[r2SCAN-L] teepleite (Na2H4BO4Cl), F incorporated on the Cl sublattice (F_Cl), substituted fraction x = 1/4 (remark: doubtful: it includes the strain energy of another functional's geometry): substitution energy E_sub = -1.2 eV
[LDA] Li2 Sb1 (P-62c), Ga incorporated on the Sb sublattice (Ga_Sb) (11-fold site), substituted fraction x = 1/12 (remark: doubtful: it includes the strain energy of another functional's geometry): substitution energy E_sub = 1.9 eV
[r2SCAN] ordered Cd0.4Hg0.6S0.6Se0.4 (Imm2), As incorporated on the Se sublattice (As_Se) (site 2 of 2), substituted fraction x = 1/6: substitution energy E_sub = 1.8 eV
[MACE-MPA-0 (machine-learned potential)] Ag1 Ti2 (I4/mmm), Au incorporated on the Ti sublattice (Au_Ti), substituted fraction x = 1/18: substitution energy E_sub = -0.1 eV
[r2SCAN] gamma-dinickel orthosilicate, Te incorporated on the Ni sublattice (Te_Ni), substituted fraction x = 1/8: substitution energy E_sub = 5.0 eV
[LDA] 2H-MoTe2 (P63/mmc), V substituting for Mo, 1 in 8 (remark: doubtful: it includes the strain energy of another functional's geometry): substitution energy E_sub = -0.1 eV
[HSE06] Al2 Pd1 (Fm-3m), Li incorporated on the Pd sublattice (Li_Pd), substituted fraction x = 1/8: substitution energy E_sub = 2.9 eV
[BEEF-vdW] Al1 O4 W1 (C2/m), Sc incorporated on the W sublattice (Sc_W), substituted fraction x = 1/6 (remark: doubtful: it includes the strain energy of another functional's geometry): substitution energy E_sub = -2.9 eV
[MS-B86bl] gamma-MoC (P-6m2), Pb substituting for Mo, 1 in 18 (remark: doubtful: it includes the strain energy of another functional's geometry): substitution energy E_sub = 7.2 eV
[r2SCAN-L] ordered YZn2Ga0.5Al1.5 (P-4m2), Sn incorporated on the Ga sublattice (Sn_Ga), substituted fraction x = 1/4 (remark: doubtful: it includes the strain energy of another functional's geometry): substitution energy E_sub = 0.5 eV
[PET-OMat-S (machine-learned potential)] As6 Bi2 Sn3 (Cm), vanadium incorporated on the Sn sublattice (site 3 of 3), substituted fraction x = 1/9: substitution energy E_sub = 0.7 eV
[PET-MAD-S 1.6 (machine-learned potential)] Ga1 N1 Ti2 (P63/mmc), Ag incorporated on the Ti sublattice (Ag_Ti), substituted fraction x = 1/16: substitution energy E_sub = 3.6 eV